Calculated properties

When Zn at the Rh(111)/TiN(111) coincidence interface with N-terminated TiN (one solute atom per 1.00 nm², matched at 16:13 surface cells, rotated by 13.9°, TiN strained by -0.4% and -0.4%) is calculated with RPBE (remark: the same calculation in r2SCAN missed its lab check; an idealized interface, with no sites tried inside the TiN), the Rice-Wang change in the work of separation per solute atom (negative if embrittling) (solute on the Rh fracture surface) is -0.22 eV.
We ran optB88-vdW//rev-vdW-DF2 on the reaction O3* → O2* + O* on Rh(211) precovered with 1.7 (MeCp) per nm² (1.78 nm² cell) (remark: the same calculation in rev-vdW-DF2 missed its lab check on clean surfaces' barriers; the layer has a lower arrangement that the search missed; no saddle was found on the path) and found that its energy of the proposed path's top relative to the gas-phase reactant is -3.36 eV.
We ran PBEsol on rescaled r2SCAN geometries on migration of the F interstitial in IrSi (space group Pnma, orthorhombic) (at rest F takes a site of Si and pushes that atom out) (remark: not checked against measurements; one hop wasn't confirmed by a DFT saddle, so a barrier may be higher) and found that its migration barrier for diffusion in three dimensions (without zero-point energy) is 1.25 eV and its migration barrier for diffusion in three dimensions (with zero-point energy from r2SCAN) is 1.22 eV.
When the gas-phase addition pathway from RuOF<sub>4</sub> + SiH<sub>2</sub>Cl<sub>2</sub> to Ru(SiH<sub>2</sub>ClO)ClF<sub>4</sub> is calculated with PW6B95-D3(BJ)//ωB97X-D3(BJ) (remark: not checked against measurements; spin-contaminated; part of the path wasn't followed, so the barrier may be higher), the activation enthalpy at 298 K (from separated reactants, singlet path) is 126.0 kJ/mol.
We ran PBEsol on HSE06 geometries on an interstitial F atom neighboring a N-on-O substitution in monoclinic ZrO<sub>2</sub> (charge -1, spin 1/2, on the O site with 3 Zr at a mean 2.09 Å, about C1 symmetry, nucleus: Zr with 6 O at 2.07 to 2.35 Å, 1 N at 2.13 Å and 1 F at 2.54 Å, 2.13 Å from the atom with the most spin) (remark: this charge is never the stable one; the isotropic part lacks core polarization) and found that its axial ⁹¹Zr hyperfine coupling b (A∥ = a + 2b) is -1.95 MHz.
We ran TASK on r2SCAN geometries on α-Ga<sub>2</sub>O<sub>3</sub> (R-3c) doped with Ce on 6.25% of the Ga sites (2.6×10²¹ cm⁻³) (periodic array of neutral dopants, at the undoped r2SCAN lattice, no spin-orbit coupling) (remark: not checked against measurements; dopant states pin the Fermi level, so the carrier count is an estimate; the valence band edge is ill-defined) and found that its computed mean energy of the minority-spin impurity band in the gap (above the valence band edge) is 0.25 eV, its computed bottom of the minority-spin impurity band in the gap (above the valence band edge) is 0.04 eV, its computed top of the minority-spin impurity band in the gap (above the valence band edge) is 0.37 eV, its filling of the minority-spin impurity band in the gap is 100 %, its share on Ce of the minority-spin impurity band in the gap is 7 % and its share on Ce's neighbors of the minority-spin impurity band in the gap is 49 %.
We ran RPBE//rev-vdW-DF2 on the elementary step CO<sub>2</sub>* → CO* + O* on CO-precovered Ir(211) (9.1 CO/nm²) (1.09 nm² cell) (remark: not checked against measurements) and found that its reaction energy (each species adsorbed separately) is 1.26 eV.
When a Zr atom (bonded to 6 O at 1.98 to 2.79 Å; 2.3 Å from the defect's centre; 1.7 Å into the amorphous ZrO2 from the interface) at an O vacancy (charge +2; 1.8 Å into the amorphous ZrO2 from the interface) in a stack of amorphous ZrO<sub>2</sub> film on amorphous Al<sub>2</sub>O<sub>3</sub> is calculated with PBEsol ΔSCF on HSE06 geometries (remark: atoms' shifts narrowly missed their lab check; one small model of the interface; includes a wider rearrangement of the stack), the core-level Zr 3d binding-energy shift (relative to the mean line inside the amorphous ZrO2 without the defect) is 0.61 eV, the initial-state part of the Zr 3d shift (relative to the mean line inside the amorphous ZrO2 without the defect) is 0.52 eV and the final-state (screening) part of the Zr 3d shift (relative to the mean line inside the amorphous ZrO2 without the defect) is 0.09 eV.